At the EAM (force field) level, CoAu2Cu (C2/m) (-1% (100) biaxial strain) shows an energy relative to the unstrained cell of 2.296 meV/atom and a mean in-plane stress, positive in tension of -2.618 GPa.